Simulation summary

[PBEsol with a finer k-mesh on r²SCAN+rVV10 geometries] KNbO₃(001) thin-film capacitor (polar tetragonal P4mm phase) with Ru-terminated RuAl(001) electrodes at zero bias (short circuit), film of 16 cation layers, bottom termination NbO₂, top termination KO, CsCl-structure RuAl electrodes matched to the film lattice, ideal abrupt interfaces, single-domain, P directed away from the bottom interface (remark: the same calculation in HSE06 missed its lab check; the electrode is strained by up to 5.8%; sensitive to the k-mesh; carriers spilled into the film in r2SCAN+rVV10, so barriers and fields reflect a pinned band edge, not the interface): electron barrier (interface that the polarization points away from) = 0.30 eV, electron barrier (interface that the polarization points toward) = -0.19 eV, hole barrier (interface that the polarization points away from) = 1.24 eV, hole barrier (interface that the polarization points toward) = 1.73 eV